Computed values

DFT-r2SCAN run on O₈Ti₃Zn₂ (C2/m), (100) slab, outermost layer Zn, subsurface 4 O, from the bulk band edges finished: VBM depth below vacuum = 6.89 eV
r2SCAN with HSE06 band edges run on orthorhombic As₂O₅, Mn_{As} defect, site 4a at 0.12 0.03 0.28 finished: PL FWHM (300 K, electron capture, initial charge +1) = 0.65 eV
r2SCAN with HSE06 band edges run on Ba₂O₁₆Zr₇ (R3̄), V_{O} defect, site 18f at 0.01 0.29 0.14, in the growth that favours it most (remark: further charges may be stable) finished: defect formation energy E^f for a mid-gap Fermi level = -1.28 eV
DFT-HSE06 run on ordered Mg₀.₅Zn₀.₅O (P3m1), (112̄0) slab, outermost layer MgZnO₂, subsurface MgZnO₂, from the bulk band edges finished: VBM depth below vacuum = 6.30 eV